According to r2SCAN+rVV10 with HSE06 band edges, cubic Ca3SnO(110) contacted by tetragonal Nb3B2(100) (remark: this method failed a lab check: a barrier's change between two metals on one substrate) has a φBn of 0.46 eV and a φBp of -0.22 eV. According to r2SCAN+rVV10 with HSE06 band edges, α-Ge3N4(10-10)/cubic AlAs(110) has a valence-band offset (Ge3N4 minus AlAs) of -0.52 eV and a conduction-band offset (Ge3N4 minus AlAs) of 1.32 eV.